DFT results

[HSE06 on r2SCAN geometries] amorphous 10:1:1 indium-gallium-zinc oxide, O atom (of a hydroxyl; neighbours In at 2.24 Å (which has 6 O), In at 2.28 Å (6 O), In at 2.36 Å (6 O); H at 0.974 Å; 0.97 Å from the defect) at interstitial H (charge +1; as a hydroxyl; nearest metals In at 2.5 Å, In at 2.6 Å, In at 2.7 Å, In at 2.9 Å and In at 3.1 Å) (remark: such values missed their lab check; a learned potential made the glass; includes a lasting rearrangement of the glass): quadrupole coupling C_Q of ¹⁷O = -5.77 MHz, field-gradient asymmetry η = 0.61